Computed values

Within transition-state theory on optB88-vdW//r2SCAN+rVV10, the reaction Hf(NO3)4 → Hf(NO3)4* (between the inhibitors) at a full inhibitor layer of (dimethylamino)trimethylsilane (bound by SiMe3(NMe2) → SiC5H14N* + ½ H2; 1.9 per nm²) on bare ruthenium(0001) (1.57 nm² cell, gas at 10 Pa) (remark: not checked against measurements; from a constrained structure, not a true saddle; other bonds change too; the adsorbed precursor is ionized, so this holds only at about one per cell; the inhibitors move aside, over an unknown barrier; the top may be a constrained point on the way into the layer; with estimated vibrations) is found to have a log10 of the net rate per site in s⁻¹, ignoring competing reactions (150 °C) of 4.1, a log10 of the net rate per site in s⁻¹, ignoring competing reactions (250 °C) of 4.0 and a log10 of the net rate per site in s⁻¹, ignoring competing reactions (350 °C) of 4.0.

Within DFT (PBEsol), PtIn2 [Fm-3m] (remark: not checked against measurements) is found to have a squared Drude plasma energy of 61.4 eV².

Within r2SCAN+rVV10, the etch step (*Si)3Si• + CF4(g) → (*Si)3SiF + CF3(g) (the dangling bond taking F from CF4) on Si(111), with one H on each top Si atom (1.15 nm² cell) (remark: not checked against measurements) is found to have an adsorption energy before reaction (negative if bound) of -0.14 eV, a reaction energy (from the separated reactants to the separated products) of -0.30 eV, a reaction energy (from the separated reactants to the adsorbed products, before desorption) of -0.49 eV and a desorption energy of the gaseous product of 0.19 eV.

Within r2SCAN meta-GGA, the nearest metal to an H on metal at an O vacancy holding one H (charge -1; with two electrons trapped on metals) in amorphous indium gallium zinc oxide with an atomic ratio of In:Ga:Zn = 1:3:2 (remark: such values missed their lab check; a learned potential made the glass; some sites may ionize in a larger cell; some sites include a lasting rearrangement of the glass; most sites are probably less stable than at charge +1) is found to have a size of the quadrupole coupling C_Q of ⁷¹Ga (mean over 10 sites where that is Ga) of 20.5 MHz, a size of the quadrupole coupling C_Q of ⁷¹Ga (lowest of 10 sites where that is Ga) of 8.9 MHz, a size of the quadrupole coupling C_Q of ⁷¹Ga (highest of 10 sites where that is Ga) of 29.7 MHz, a scatter (1σ) of the size of the quadrupole coupling C_Q of ⁷¹Ga (over 10 sites where that is Ga) of 7.4 MHz, a size of the quadrupole coupling C_Q of ⁷¹Ga (mean over the 7 sites where it's bonded to 3 O and 1 H) of 23.4 MHz and a size of the quadrupole coupling C_Q of ⁷¹Ga (mean over the 3 sites where it's bonded to 4 O and 1 H) of 13.8 MHz.